{"compound": "ZrSc2As2Se2", "space_group": "Pmmm", "method": "LDA", "DOS within ~0.4 eV of EF [states/eV per atom]": 0.360}
{"compound": "antifluorite dimagnesium plumbide", "system": "point defect Al_{Pb}, 25% Al doping", "method": "r²SCAN", "DOS within ~0.4 eV of EF [states/eV per atom]": 0.239}
{"compound": "Sn2Si6C7Ge", "space_group": "P3m1", "system": "vanadium at the Sn position (site 1 of 2), 16.7% V doping", "method": "GGA-PBE", "DOS within ~0.4 eV of EF [states/eV per atom]": 0.178}
{"compound": "HfWN2", "space_group": "P-6m2", "method": "GGA-PBE", "DOS within ~0.4 eV of EF [states/eV per atom]": 0.189}
{"compound": "4H-NbSe2", "space_group": "P-6m2", "method": "PBE+D3(BJ)", "remark": "doubtful", "DOS within ~0.4 eV of EF [states/eV per atom]": 0.704}
{"compound": "MnSn2", "space_group": "I4/mcm", "system": "Mo substituting for Mn, 25% Mo", "method": "AM05", "DOS within ~0.4 eV of EF [states/eV per atom]": 0.697, "electron spin polarization in an energy window around EF [%]": -11.68, "M_tot per cell [Bohr magnetons]": 7.001, "maximum local spin moment [Bohr magnetons]": 2.771}
{"compound": "ordered Sn0.3Si0.2Ge0.5", "space_group": "R3m", "system": "point defect As_{Ge} (site 2 of 5), 20% As doping", "method": "GGA-PBE", "remark": "doubtful", "DOS within ~0.4 eV of EF [states/eV per atom]": 0.162}
{"compound": "Al2Zr5C3", "space_group": "R-3m", "method": "r²SCAN", "DOS within ~0.4 eV of EF [states/eV per atom]": 0.307}
{"compound": "Si5C", "space_group": "I-4m2", "system": "neutral Si vacancy (site 1 of 3), 30-atom cell", "method": "LDA", "DOS within ~0.4 eV of EF [states/eV per atom]": 0.044}
{"compound": "Nb2Ti2HfC2N3", "space_group": "Imm2", "method": "GGA-PBEsol", "DOS within ~0.4 eV of EF [states/eV per atom]": 0.380, "mixing energy relative to Ti3Nb2C2N3 and Hf3Nb2C2N3 in the Imm2 structure [meV atom⁻¹]": 20.39}
{"compound": "Al4Ni2TaTi", "space_group": "Pmm2", "method": "r²SCAN", "DOS within ~0.4 eV of EF [states/eV per atom]": 0.688}
{"compound": "CrTiHf4C2N4", "space_group": "Amm2", "method": "r²SCAN", "DOS within ~0.4 eV of EF [states/eV per atom]": 0.269, "electron spin polarization in an energy window around EF [%]": 6.32, "maximum local spin moment [Bohr magnetons]": 2.942}